DFT results

C2Hf24N30 [#1]
functional: r2SCANh
theoretical band gap: 1.7 eV

InNb2S4 [#166]
functional: r2SCAN+rVV10
shear modulus μ: 34 GPa
elastic modulus (E): 85 GPa

N10Pb2Zr11 [#164]
functional: r2SCAN meta-GGA
degree of elongation of the equilibrium particle shape: 1
area fraction of the dominant facet family in the Wulff shape: 90 %
Wulff-averaged surface energy: 0.26 J/m^2

Al8Be8HIr16 [#42], NSP calculation
functional: r2SCAN meta-GGA
V/N: 12 Å³ per atom

spinel Co2LiO4, (100) face
functional: RPBE
adsorption energy of atomic oxygen at the GGA-RPBE level: 2.55 eV
adsorption energy of atomic chlorine at the GGA-RPBE level: 0.06 eV
difference in energy of adsorption (O minus Cl) at the GGA-RPBE level: 2.49 eV

Al3Co4Fe [#229]
functional: r2SCAN meta-GGA
ρ: 6.85 g/cm^3
cohesive energy: 4.72 eV/atom
electronic density of states at the Fermi level N(E_F): 0.368 per eV per atom

KCo20As6 [P-3m1]
functional: r2SCAN meta-GGA
total magnetic moment per atom: 1.3 μB/atom

B5Mo3Nb [#63]
functional: r2SCAN meta-GGA
enthalpy of formation: -0.6 eV/atom

Ag2Lu5Sb [#140]
functional: r2SCAN+rVV10
enthalpy of formation: -0.5 eV/atom

Nd6CO7 [P312]
functional: r2SCAN meta-GGA
remark: 4f moments left out
site magnetic moment (max.): 0.63 μB
J_s: 0.00 T
energy by which FM order is favored over the best competing order: -27 meV per magnetic atom

Ba9O19Si4Sr2 [#107]
functional: r2SCAN meta-GGA
total magnetic moment per atom: 0.0 μB/atom

magnesium gallate (MgGa2O4) [#91], (001) face
functional: r2SCAN meta-GGA
surface energy γ: 1.4 J/m^2